Simulation summary

Calculations on tetragonal Ta3B2 (space group P4/mbm) (+1.5% uniaxial strain parallel to [100]) with MACE-MPA-0 (machine-learned potential) yield an E_strain of 3.916 meV/atom and an axial stress under uniaxial loading (tensile positive) of 6.519 GPa.
With MACE-MPA-0 (machine-learned potential), we obtain for Mo3CAs (space group Cmcm) (+1.5% biaxial strain in the (001) plane) an E_strain of 4.948 meV/atom and an avg. in-plane stress (+ = tension) of 3.859 GPa.